| Crystal | Space group | Case | Functional | Remark | Specific surface energy [J m-2] |
|---|---|---|---|---|---|
| InAlBi2 | Amm2 | (010) surface plane, t_film = 12.1 Å | PBEsol | - | 0.38 |
| LiMg2Pt | Fm-3m | (110) surface plane, t_film = 9.0 Å | r²SCAN | doubtful: it includes the strain energy of another functional's geometry | 1.07 |
| GaBO2S | Ima2 | (010) surface, 13.5 Å film | PBEsol | - | 0.47 |
| KH2N | P42/ncm | (100) surface, 9.9 Å film | PBEsol | - | 0.11 |